Calculated properties

aqueous-phase oxidation of Ge(SiH₃)₂(OH)-SiH₃ (a model cluster for SiGe) with H₂SO₅ at the Ge-Si bond, 3 further explicit waters, etchant at 1 mol/L, its parts already together, one-step oxidation | r2SCAN-D4/SMD//B3LYP-D4 (remark: this method missed its lab check; the change with temperature is unreliable; ωB97M-V's barriers for Ge and SiGe are far above those from measured etch rates) | lg(k/s⁻¹) per bond from Eyring theory at 80 °C and c(preassociated etchant) = 1 mol/L: 4.1 | lg(k/s⁻¹) per bond from Eyring theory at 130 °C and c(preassociated etchant) = 1 mol/L: 4.0
Si-O bond rupture in the Si(CH₂OH)(OH)₂-OSiH₃ model cluster by HF₂⁻(aq), representing a low-k film or a silane monolayer, 3 further explicit waters, etchant at 1 mol/L, associative path | r2SCAN-D4/SMD//B3LYP-D4 (remark: this method missed its lab check; the change with temperature is unreliable) | log10 k (Eyring, per bond, k in s⁻¹, 80 °C, 1 M etchant): 6.3
aqueous cleavage of the In-O bond of In(OH)2(H2O)-OSn(OH)3 (a cluster model of an oxide of In, Ga, Zn or Sn, such as IGZO or ITO) by F⁻, 3 further explicit waters, etchant at 1 mol/L, a path on which the metal first binds the new group | LC-ωPBE-D3(BJ)/SMD//B3LYP-D4 (remark: this method missed its lab check; the change with temperature is unreliable; the metal has fewer neighbors than in many solids, so may react far more easily than its film; the metal may hold too few waters; ωB97M-V's barriers on metals are below measured ones; forms with a further bridge, which can be much lower, were left out) | log10 k (Eyring, per bond, k in s⁻¹, 80 °C, 1 M etchant): 6.9
Si-H cleavage reaction between the HF₂⁻ anion and the native oxide layer on Si in aqueous media (cluster model: Si(OSiH₃)(SiH₃)₂-H), 3 further explicit waters, etchant at 1 mol/L, associative path | LC-ωPBE-D3(BJ)/SMD//B3LYP-D4 (remark: this method missed its lab check; the change with temperature is unreliable) | log10 k (Eyring, per bond, k in s⁻¹, 80 °C, 1 M etchant): 0.7
cleavage of the Y–O bond by HCl in water for the YF₂(H₂O)-OY(OH)₂(H₂O) cluster model of Y₂O₃, 3 further explicit waters, etchant at 1 mol/L, its parts already together, a path on which the metal first binds the new group | r2SCAN-D4/SMD//B3LYP-D4 (remark: this method missed its lab check; the change with temperature is unreliable; the metal has fewer neighbors than in many solids, so may react far more easily than its film; the metal may hold too few waters; ωB97M-V's barriers on metals are below measured ones; forms with a further bridge, which can be much lower, were left out) | lg(k/s⁻¹) per bond from Eyring theory at 80 °C and c(preassociated etchant) = 1 mol/L: 7.4
aqueous cleavage of the Si-O bond of Si(CH=CH2)(CH3)2-OSiH3 (a cluster model of a silylated oxide or low-k film) by HF2⁻, 3 further explicit waters, etchant at 1 mol/L, associative path | r2SCAN-D4/SMD//B3LYP-D4 (remark: this method missed its lab check; the change with temperature is unreliable) | log10 k (Eyring, per bond, k in s⁻¹, 80 °C, 1 M etchant): 0.3
Ge-H cleavage, GeH₂(SiH₃)-H cluster for SiGe, water assisted by NH₃, aqueous, 3 further explicit waters, etchant at 1 mol/L, direct path with no adduct | LC-ωPBE-D3(BJ)/SMD//B3LYP-D4 (remark: this method missed its lab check; the change with temperature is unreliable; ωB97M-V's barriers for Ge and SiGe are far above those from measured etch rates) | log10 k (Eyring, per bond, k in s⁻¹, 80 °C, 1 M etchant): -9.9
aqueous Si-Si bond cleavage of Si(OH)₂-Si by HF₂⁻ plus NH₄⁺, ten-atom silicon cage capped with H, edge site, as on the (100) face (cluster model), 3 further explicit waters, etchant at 1 mol/L, its parts already together, associative path | ωB97M-V/C-PCM//B3LYP-D4 (remark: this method missed its lab check; the change with temperature is unreliable) | lg(k/s⁻¹) per bond from Eyring theory at 80 °C and c(preassociated etchant) = 1 mol/L: 2.6
the aqueous oxidation of the Si-Si bond of SiF3-SiH2PH2 (a cluster model of phosphorus-doped silicon) by peracetic acid, 3 further explicit waters, etchant at 1 mol/L, multistep oxidation | PBE0-D3(BJ)/SMD//B3LYP-D4 (remark: this method missed its lab check; the change with temperature is unreliable) | log10 k (Eyring, per bond, k in s⁻¹, 80 °C, 1 M etchant): 6.3
the aqueous cleavage of the Si-O bond of SiF3-OSi(NH2)3 (a cluster model of silicon oxynitride) by water (helped by H3PO4), 3 further explicit waters, etchant at 1 mol/L, associative path | r2SCAN-D4/SMD//B3LYP-D4 (remark: this method missed its lab check; the change with temperature is unreliable; another of the molecules may react from a side branch more easily) | log10 k (Eyring, per bond, k in s⁻¹, 80 °C, 1 M etchant): 7.3 | log10 k (Eyring, per bond, k in s⁻¹, 160 °C, 1 M etchant): 8.1
the aqueous cleavage of the Si-N bond of SiF3-N(SiH3)2 (a cluster model of silicon nitride) by OH⁻, 2 further explicit waters, etchant at 1 mol/L, associative path | DLPNO-CCSD(T)/CBS//B3LYP-D4 plus ωB97M-V/SMD solvation (remark: this method missed its lab check; the change with temperature is unreliable; ωB97M-V's Si-N barriers are far below those from measured etch rates) | log10 k (Eyring, per bond, k in s⁻¹, 80 °C, 1 M etchant): 0.5
splitting of the silicon model compound SiF₃-SiH₂F at the Si-Si bond by the OH⁻ anion in water, 3 further explicit waters, etchant at 1 mol/L, associative path | PBE0-D3(BJ)/SMD//B3LYP-D4 (remark: this method missed its lab check; the change with temperature is unreliable) | log10 k (Eyring, per bond, k in s⁻¹, 80 °C, 1 M etchant): 1.1
aqueous-phase oxidation of the germanium–silicon bond in Ge(OH)₃-SiH₃ (a model cluster for SiGe) using H₂O₂ as the oxidant along with HF, 3 further explicit waters, etchant at 1 mol/L, its parts already together, multistep oxidation | PBE0-D3(BJ)/SMD//B3LYP-D4 (remark: this method missed its lab check; the change with temperature is unreliable; ωB97M-V's barriers for Ge and SiGe are far above those from measured etch rates) | lg(k/s⁻¹) per bond from Eyring theory at 80 °C and c(preassociated etchant) = 1 mol/L: 2.9
aqueous oxidation of the Si-H bond of Si(OH)-H on an edge of a ten-atom cage cut from silicon and capped with H, as on a (100) face (a cluster model of silicon) by ClO⁻, 3 further explicit waters, etchant at 1 mol/L, multistep oxidation | PBE0-D3(BJ)/SMD//B3LYP-D4 (remark: this method missed its lab check; the change with temperature is unreliable; only the oxidant's O transfer was searched, and its Cl transfer may be much faster) | log10 k (Eyring, per bond, k in s⁻¹, 80 °C, 1 M etchant): 3.9
the aqueous cleavage of the Ge-H bond of Ge(GeH3)(SiH3)2-H (a cluster model of SiGe) by HF, 3 further explicit waters, etchant at 1 mol/L, direct path with no adduct | r2SCAN-D4/SMD//B3LYP-D4 (remark: this method missed its lab check; the change with temperature is unreliable; ωB97M-V's barriers for Ge and SiGe are far above those from measured etch rates) | log10 k (Eyring, per bond, k in s⁻¹, 80 °C, 1 M etchant): -8.5
aqueous cleavage of the Si-Si bond of SiH(OSiH3)2-SiH3 (a cluster model of silicon's native oxide) by F⁻ with NH4⁺, 3 further explicit waters, etchant at 1 mol/L, its parts already together, associative path | LC-ωPBE-D3(BJ)/SMD//B3LYP-D4 (remark: this method missed its lab check; the change with temperature is unreliable; B3LYP-D4 and ωB97M-V disagree, so the saddle may be misplaced) | lg(k/s⁻¹) per bond from Eyring theory at 80 °C and c(preassociated etchant) = 1 mol/L: 0.7